Calculated properties

LiF (lithium fluoride) (P42/mnm) (compare: structure) was studied in LDA against the same structure, where its total energy in the local density approximation minus that of the lower structure in the attempt's report equals 60 meV per atom.
Within LDA against the same structure, PtZnSi (F-43m) (compare: structure) is found to have a total energy in the local density approximation minus that of the lower structure in the attempt's report of 64 meV per atom.